Computed values

Q: What does WC give for Sc5InN6 (space group No. 10) (+2.4% biaxial strain in the (001) plane)?
A: The CBM effective mass is 0.26 m0.

Q: What does GW (G₀W₀@PBE) give for SnGe3Se4 (space group Pm) (+1.5% uniaxial strain along [010])?
A: The calculated energy band gap is 0.85 eV.

Task: estimate the PBEsol result for ScZnAlO4 (space group No. 160) (+2% biaxial strain in the (0001) plane).
Answer: elastic strain energy 7.509 meV atom⁻¹ and mean in-plane stress σ_∥ (positive = tensile) 5.606 GPa

Q: What does PET-OMat-S (machine-learned potential) give for Mo3NbS8 (space group No. 25) (remark: doubtful: it includes the strain energy of another functional's geometry)?
A: The E_f is -0.89 eV per atom.